DFT results

α-Al2O3 (R-3c, no. 167), native oxygen interstitial (O(i)), charge -1, spin 1/2, about C2 symmetry, nucleus: Al with 6 O at 1.86 to 2.03 Å, 2.48 Å from the atom with the most spin, mean of 2 alike | HSE06 hybrid DFT (remark: this charge is never the stable one) | quadrupole coupling eQVzz/h of ²⁷Al: 5.51 MHz | field-gradient asymmetry η: 0.22 | net spin on the atom (in its Voronoi cell): 0.001 electrons | net s spin on the atom (in its PAW sphere): -0.001 electrons | net p spin on the atom (in its PAW sphere): -0.001 electrons | net d spin on the atom (in its PAW sphere): 0.001 electrons